DFT results

[PBEsol on r2SCAN geometries] amorphous Mo2C with one Mo atom replaced by Au, averaged over sites (remark: not checked against measurements; a learned potential made the glass; some hops differ from the host atom's; sites were chosen for an easy hop of the host's atom): solute–vacancy binding energy for an adjacent Mo vacancy (positive = attraction) = 0.39 eV